Formula	Space group	System	Theory	Calculated lowest direct bandgap [eV]
Ga2SeS	P3m1	+3% uniaxial deformation along [1-100], cell otherwise fixed	PBE+D3(BJ)	0.707
PbZnS2	R3m	-	PBE	1.546
BaPbZr2O6	Pm	-	HSE06@PBE	5.071
GeHf5N8	Pm	-	HSE03	2.188
GaAlS3	R-3	-	HSE06@PBE	2.840
In2AsP	P3m1	(0001) in-plane biaxial strain of -1%	HSE06@PBE	0.704
GaAl2P3	I-4m2	-	HSE06@PBE	2.594
LaScIn2O6	P-3m1	-	PBEsol	2.088
BaSrZr2O6	P4/mmm	(001) in-plane biaxial strain of +2.4%	BLYP	3.441
Mg2TiGeO6	R3	with the lattice vectors of Mg2SnGeO6	GW (G0W0 from PBEsol)	5.081
SnSiO4	Cmmm	+1% biaxial strain in the (001) plane	PBE0@PBE	4.589
MgCdPb2O6	R3	-	PBEsol	0.338